First-principles data

NiCdAg3Se4 (P-43m), uniaxially strained by -0.5% along [001] | PBE | density: 5.899 g/cm³ | mean distance to the nearest neighbour: 2.565 Å | shortest distance from Se to its first shell of neighbours: 2.498 Å | longest distance from Se to its first shell of neighbours: 2.794 Å | mean transverse strain: 0.216 %
GaInAs2 (P3m1) | r²SCANh | calculated smallest direct gap: 0.779 eV; vs measured: Ga0.5In0.5As (alloy, F-43m): band gap = 0.75 eV
Al2PAs (R-3m), +1% equibiaxial strain in (0001) | GFN1-xTB (tight binding) | volume: 17.0 Å³/atom
AgCo (Cmmm) | PBE | volume: 14.7 Å³/atom
Co9WTaTi (P3m1), uniaxially strained by -2.4% along [0001] | PET-OMat-S (machine-learned potential) | volume: 11.5 Å³/atom
AlB7N8 (Cm), 2 GPa | HSE06@PBE | calculated band gap: 3.18 eV
SnSb2Te4 (R-3m) | LDA (VWN) (remark: doubtful: the gap is so narrow that the bands may be crossed or inverted) | calculated smallest direct gap: 0.050 eV
Zn4GeSiO8 (I-4), uniaxially strained by +0.75% along [001] | PBEsol | calculated smallest direct gap: 2.422 eV